Simulation summary

PBEsol+SOC gives Li5Tl2 (space group R-3m, No. 166) an a-axis resistivity at 300 K of 21 μΩ-cm and a c-axis resistivity at 300 K of 28 μΩ-cm.